Relaxed structures from a DFT study of NH on Te's site in free-standing monolayer 2H-MoTe2

They can include metastable forms and reference structures, such as a clean host or a free molecule. Learned potentials proposed many of the starting structures, and made any amorphous part.

A slab (HMo36NTe71, charge -2), relaxed in rev-vdW-DF2:
109
Lattice="21.2289 0 0 -10.6145 18.3848 0 0 0 20" pbc="T T F"
Te 0.003 2.045 7.989
Te 7.079 2.047 8.332
Te 14.16 2.046 8.338
Te 3.537 2.055 8.281
Te 17.699 2.053 8.285
Te -1.771 5.101 8.283
Te 1.779 5.1 8.281
Te 5.316 5.112 8.324
Te 15.923 5.11 8.331
Te -3.534 8.17 8.336
Te 0.004 8.181 8.312
Te 3.543 8.171 8.332
Te -1.766 11.238 8.349
Te 1.774 11.238 8.349
Te -7.075 14.302 8.336
Te -3.534 14.301 8.349
Te 0.005 14.302 8.344
Te 7.083 14.303 8.338
Te 10.618 14.298 8.331
Te -8.853 17.364 8.283
Te -5.297 17.362 8.312
Te -1.764 17.366 8.349
Te 5.305 17.362 8.316
Te 8.86 17.364 8.286
Te 10.62 2.048 8.356
Te 8.852 5.109 8.356
Te 12.387 5.108 8.36
Te 7.082 8.175 8.356
Te 10.619 8.174 8.355
Te 14.157 8.174 8.361
Te -5.305 11.236 8.357
Te 5.314 11.237 8.356
Te 8.848 11.237 8.36
Te 12.389 11.237 8.361
Te 3.543 14.302 8.351
Te 1.774 17.366 8.351
Mo 0.005 0.185 10.001
Mo -1.608 2.977 10.001
Mo 1.615 2.976 10
Mo 3.525 0.013 10.081
Mo 7.064 0.01 10.137
Mo 14.174 0.009 10.142
Mo 17.712 0.012 10.085
Mo 5.287 3.066 10.118
Mo 15.952 3.064 10.125
Mo -3.519 6.111 10.123
Mo 0.005 6.11 10.081
Mo 3.53 6.11 10.118
Mo -1.762 9.177 10.138
Mo 1.772 9.176 10.137
Mo -8.851 15.344 10.123
Mo -5.318 15.334 10.138
Mo 5.326 15.334 10.142
Mo 8.86 15.344 10.125
Mo 10.619 0.003 10.155
Mo 8.834 3.06 10.154
Mo 12.403 3.059 10.158
Mo 7.071 6.125 10.15
Mo 10.618 6.138 10.164
Mo 14.167 6.124 10.156
Mo -5.288 9.185 10.158
Mo 5.299 9.185 10.154
Mo 8.856 9.19 10.164
Mo 12.38 9.19 10.166
Mo -7.073 12.276 10.158
Mo -3.535 12.258 10.155
Mo 0.004 12.264 10.152
Mo 3.543 12.258 10.155
Mo 7.081 12.276 10.158
Mo 10.618 12.271 10.156
Mo -1.76 15.32 10.152
Mo 1.769 15.32 10.154
N 0.003 2.046 10.986
Te 7.039 2.047 11.943
Te 14.198 2.046 11.948
Te 3.417 2.058 11.863
Te 17.823 2.057 11.869
Te -1.71 4.995 11.866
Te 1.722 4.995 11.863
Te 5.283 5.093 11.937
Te 15.957 5.092 11.942
Te -3.512 8.138 11.947
Te 0.006 8.122 11.925
Te 3.523 8.137 11.943
Te -1.762 11.221 11.949
Te 1.771 11.22 11.948
Te -7.092 14.337 11.947
Te -3.547 14.312 11.949
Te 7.101 14.336 11.949
Te 10.619 14.336 11.943
Te -5.347 17.393 11.925
Te -1.781 17.372 11.948
Te 5.356 17.391 11.93
Te -8.914 17.47 11.866
Te 8.924 17.47 11.868
H 0.001 2.045 12.011
Te 10.617 2.046 11.957
Te 8.839 5.104 11.959
Te 12.396 5.104 11.961
Te 7.071 8.166 11.959
Te 10.618 8.173 11.975
Te 14.166 8.168 11.961
Te -5.302 11.238 11.959
Te 5.311 11.235 11.958
Te 8.849 11.247 11.961
Te 12.388 11.248 11.961
Te 0.004 14.301 11.961
Te 3.555 14.311 11.951
Te 1.787 17.372 11.951
